Simulation summary

Q: What does PET-OMat-S (machine-learned potential) give for Ge2NiRu3SiZr2 (space group Pm) (remark: doubtful: the cell and its end members may not have kept one structure)?
A: The mixing enthalpy with respect to Amm2 Zr2Ru3NiSi3 and Amm2 Zr2Ru3NiGe3 is 6.649 meV/atom.

Q: What does DFT-LDA give for Zr2Ru3NiSi2Ge (space group Amm2) (remark: doubtful: it includes the strain energy of another functional's geometry)?
A: The mixing enthalpy with respect to Amm2 Zr2Ru3NiSi3 and Amm2 Zr2Ru3NiGe3 is 21.30 meV/atom.